Simulation summary

Within HSE06 with spin-orbit coupling, CuHgBeAlTe4 (P2221) is found to have a HSE06 direct–fundamental gap difference including SOC of 0.00 eV and a spin–orbit lowering of the HSE06 gap E$_{g}$ of 0.24 eV.
Within HSE06 with spin-orbit coupling, Li$_{2}$AgAs (Cmcm, No. 63) is found to have a HSE06 direct–fundamental gap difference including SOC of 0.18 eV and a spin–orbit lowering of the HSE06 gap E$_{g}$ of 0.02 eV.
Within HSE06 with spin-orbit coupling, K$_{3}$Na$_{2}$In$_{4}$I$_{9}$ (I4/mmm, No. 139) is found to have a HSE06 direct–fundamental gap difference including SOC of 0.00 eV and a spin–orbit lowering of the HSE06 gap E$_{g}$ of 0.07 eV.
Within HSE06 with spin-orbit coupling, NaBiTe$_{2}$ (Fd$\bar{3}$m, No. 227) is found to have a HSE06 direct–fundamental gap difference including SOC of 0.27 eV and a spin–orbit lowering of the HSE06 gap E$_{g}$ of 0.83 eV.
BaAg$_{2}$SiSe$_{4}$ (P3$_{1}$21, No. 152) was studied in HSE06 with spin-orbit coupling, where its HSE06 direct–fundamental gap difference including SOC equals 0.20 eV and its spin–orbit lowering of the HSE06 gap E$_{g}$ equals 0.01 eV.
ordered Bi$_{2}$Te$_{1.5}$Se$_{1.5}$ (R3m, No. 160) was studied in HSE06 with spin-orbit coupling, where its HSE06 direct–fundamental gap difference including SOC equals 0.00 eV and its spin–orbit lowering of the HSE06 gap E$_{g}$ equals 0.47 eV.
Within HSE06 with spin-orbit coupling, CuAl$_{5}$O$_{8}$ (P4$_{3}$32, No. 212) is found to have a HSE06 direct–fundamental gap difference including SOC of 0.08 eV and a spin–orbit lowering of the HSE06 gap E$_{g}$ of 0.02 eV.
C$_{4}$N$_{5}$S$_{3}$ (P2$_{1}$/c, No. 14) was studied in HSE06 with spin-orbit coupling, where its HSE06 direct–fundamental gap difference including SOC equals 0.01 eV and its spin–orbit lowering of the HSE06 gap E$_{g}$ equals 0.00 eV.